Simulation summary

the reaction BC* → B* + C* on Al-terminated θ-CuAl2(001) / rev-vdW-DF2 (remark: the saddle has no imaginary mode on a rigid slab; the barrier may be too low, as DFT didn't follow the whole path) / B-C distance in the transition state (breaking bond): 2.72 Å / net Bader charge on the adsorbate in the transition state: -3.97 e / zero-point correction to the forward barrier: -0.06 eV